Calculated properties

When a Ga dangling bond (backed by three N) near the interface of SiO2 on the polar faces of GaN (0.7 Å into the GaN from interface 1, the Ga face, (0001), of GaN against SiO2, total charge 0, reaction: Ga-H + HF → Ga-F + H2) is calculated with r2SCAN+rVV10 (remark: one path at one site in one model; an end point may not be fully relaxed; not checked against measurements), the reaction energy from separated reactants to separated products is -0.87 eV.

We ran r2SCAN+rVV10 on near-interface Ge dangling bond (back bonds: 2 Ge, 1 O) in GeO$_{2}$ on Ge(001) (0.9 Å into the Ge from interface 1, total charge 0, reaction: Ge• + H2 → Ge-H + H) (remark: one path at one site in one model; not checked against measurements) and found that its reaction energy from separated reactants to separated products is 1.66 eV.

When a Si dangling bond (backed by three Si, a centre of the Pb family) near the interface of HfO$_{2}$/SiO$_{2}$/Si(110) (0.6 Å into the Si from interface 4, the lower (110) face of Si against SiO2, total charge 0, reaction: Si• + H2 → Si-H + H) is calculated with DFT (r2SCAN) (remark: one path at one site in one model; the same calculation in HSE06 missed its lab check), the reaction energy from separated reactants to separated products is 1.24 eV.

We ran hybrid DFT (HSE06) on a Si dangling bond (backed by three Si) near the interface of Si2N2O on Si(001) (1.0 Å into the Si from interface 2, total charge 0, reaction: Si• + HF → Si-F + H) (remark: one path at one site in one model; an end point may not be fully relaxed; not checked against measurements) and found that its reaction energy from separated reactants to separated products is 0.61 eV.